Calculated properties

1. MoZrHfN$_{3}$ (space group P6$_{3}$mc, No. 186), neutral Zr-on-Mo antisite, 48-atom cell: r²SCAN mean outward shift of the defect site's first shell of neighbours 0.056 Å, largest shift of a host atom 0.059 Å
2. HCoO$_{2}$(10-10) slab (space group R-3m, No. 166), 4.9 Å film: GGA-PBEsol work function 6.15 eV